First-principles data

TaTiNb2O8 [Pmmm] was studied in HSE06 hybrid DFT, where its maximum local spin moment equals 0.527 μ_B.
Germanium at the phosphorus position in Ga4N3P [P3m1] (1 in 4) was studied in SevenNet-0 (machine-learned potential), where its substitution energy E_sub equals 0.82 eV.
Arsenic at the tellurium position (next to 1 Hf and 2 Ti) in ordered Hf0.5Ti0.5SeTe [Pm] (1 in 8) was studied in r²SCAN+D3(BJ), where its electronic DOS in a window of about ±0.4 eV centered on the Fermi energy equals 0.225 states/eV per atom.
Experimentally, In0.5Al0.5N (alloy, wurtzite, P63mc) has an optical gap of 2.56 eV (film, sputtered on sapphire, degenerate n-type 10^20-10^21 cm-3, Burstein-Moss shifted). The (11-20) surface plane of ordered In0.5Al0.5N [P3m1] (5.0 Å film) was studied in DFT (PBEsol), where its computed Eg equals 0.75 eV.
Ge7Sn2Si [Imm2] was studied in GFN1-xTB (tight binding), where its polycrystalline shear modulus in the Voigt-Reuss-Hill approximation equals 31.48 GPa, its Hill-averaged Young's modulus equals 82.07 GPa, its highest Gamma-point phonon wavenumber of the calculated cell equals 321.5 cm⁻¹, its E_mix (ref. Ge7Si3 and Ge7Sn3, both Cm) equals 5.849 meV/atom, its Poisson's ratio (Hill) equals 0.304 and its HV (empirical estimate) equals 4.753 GPa.
The (11-20) surface of CdZnS2 [P3m1] (9.8 Å film) was studied in DFT (PBEsol), where its ionization potential equals 6.07 eV.
Within r2SCAN meta-GGA, the neutral zirconium vacancy in ZrNbN2 [P-6m2] (36-atom cell, from the pure elements) is found to have a formation energy of 1.78 eV.
Within HSE06 hybrid DFT, cadmium at the sodium position (9-fold site) in hexagonal Na3Sb (1 in 18) (remark: doubtful) is found to have a net magnetic moment of the simulation cell (spin only) of 0.000 μ_B and a maximum local spin moment of 0.000 μ_B.
Experiment gives LiI (Fm-3m) an electron affinity of 1.4 eV. The (001) surface plane of rock salt LiI (8.9 Å film) was studied in DFT (PBEsol), where its electron affinity equals 1.76 eV.
CaMg5W2O12 [P-1] was studied in r2SCAN meta-GGA, where its directionally averaged hole effective mass (harmonic mean) equals 2.586 m_e and its E_mix (ref. Ca3WO6 and Mg3WO6, both P21/c) equals 38.65 meV/atom.
Within PBE0, YScInGaN4 [P2/m] (remark: doubtful: it includes the strain energy of another functional's geometry) is found to have an E_mix (ref. YScIn2N4 and YScGa2N4, both P2/m) of 55.62 meV/atom.
Within SevenNet-0 (machine-learned potential), antimony at the cadmium position (site 3 of 4) in Cd6SSe5 [R3] (1 in 12) is found to have a substitution energy E_sub of 1.30 eV.
Within DFT-LDA, bismuth at the selenium position (next to 3 Cd and 1 Zn) in ordered Cd0.5Zn0.5Se [P3m1] (1 in 16) (remark: doubtful: the moment doesn't fit the electron count, so bands are partly filled on this k-mesh) is found to have a net magnetic moment of the simulation cell (spin only) of 0.583 μ_B and a maximum local spin moment of 0.115 μ_B.
The (101) surface plane of BaCr2As2 [I4/mmm] (11.5 Å film) was studied in DFT (PBE) (remark: not the ground state), where its electronic DOS in a window of about ±0.2 eV centered on the Fermi energy equals 0.660 states/eV per atom, its spin polarisation in the vicinity of the Fermi level equals -15.40 % and its maximum local spin moment equals 3.461 μ_B.
Within DFT (PBE), the (010) surface plane of Ta2O5 [Cmmm] (6.6 Å film) is found to have a mean NN distance of 1.941 angstrom, a z_max − z_min of the slab's atomic positions of 4.550 angstrom and a shortest interatomic distance of 1.893 angstrom.
Within PBE+D4, the (110) surface plane of Si2N2O [Cmc21] (9.4 Å film) is found to have an electron affinity of 3.04 eV.
The (001) surface plane of epsilon-FeSi [P213] (4.5 Å film) was studied in PET-OMat-S (machine-learned potential), where its surface energy γ equals 1.92 J/m².
The (10-10) surface plane of Ta2TiC3 [P-3m1] (5.4 Å film) was studied in PET-OMat-S (machine-learned potential), where its surface energy γ equals 3.42 J/m².
The neutral hydrogen vacancy (site 3 of 4) in CaMgH4 [P21/m] (24-atom cell) was studied in DFT (PBE), where its average nearest-neighbor outward relaxation at the defect site equals -0.009 angstrom and its maximum host-atom displacement equals 0.058 angstrom.
Germanium at the silicon position in ordered MgSn0.5Si0.5N2 [C2] (1 in 4) was studied in DFT (PBEsol), where its cell length a equals 10.10 angstrom, its cell length b equals 4.725 angstrom, its unit-cell edge length c equals 9.352 angstrom, its average bond length at the dopant site (4 nearest neighbors) equals 1.873 angstrom and its change in average atomic volume equals 1.277 %.
Ga4Al2P5As [Cm] was studied in DFT (PBEsol), where its K0 equals 83 GPa.
Within PBE+D3(BJ), AuCdSn2 [P-3m1] is found to have an electronic DOS in a window of about ±0.4 eV centered on the Fermi energy of 0.365 states/eV per atom.
Within DFT (PBEsol), the (010) surface of Cd3ZnSe4 [Cm] (6.3 Å film) is found to have a computed Eg of 1.82 eV.
Within WC, an isolated sheet of GaSe is found to have an electron affinity of 4.01 eV.
Tellurium at the bromine position (site 3 of 3) in PdTa2N3Br3 [Cm] (1 in 9) was studied in PBE+D3(BJ), where its cell length a equals 12.44 angstrom, its cell length b equals 3.205 angstrom, its unit-cell edge length c equals 8.785 angstrom, its average bond length at the dopant site (3 nearest neighbors) equals 2.849 angstrom and its change in average atomic volume equals 0.401 %.
Within DFT (PBE), a neutral Se-on-Cd antisite (site 1 of 3) in CdZnSSe [Cm] (36-atom cell) is found to have an average nearest-neighbor outward relaxation at the defect site of 0.048 angstrom and a maximum host-atom displacement of 0.147 angstrom.
Within PET-OMat-S (machine-learned potential), the (110) surface plane of CoNiAl2 [P4/mmm] (6.0 Å film) is found to have a surface energy γ of 1.77 J/m².
A sheet of NiClI [R3m] (1 layer) was studied in PET-OMat-S+D3(BJ) (machine-learned potential), where its E_form equals -0.52 eV atom⁻¹.
Within MS2, the (100) surface plane of TaNO [C2/m] (6.2 Å film) is found to have an ionization potential of 7.48 eV.
MgZrTiO5 [Amm2] was studied in MACE-MPA-0+D3(BJ) (machine-learned potential), where its atomic volume equals 12.7 Å^3/atom.
The (110) surface plane of TaWMo [Fmm2] (6.6 Å film) was studied in DFT (PBE), where its computed Eg equals 0.00 eV.
CuAu-ordered GaP0.5As0.5 was studied in DFT (PBE), where its cell length a equals 3.975 angstrom, its unit-cell edge length c equals 5.627 angstrom, its mass density equals 4.582 g/cm³, its mean NN distance equals 2.421 angstrom and its average distance from Ga to its 4 nearest neighbors equals 2.435 angstrom.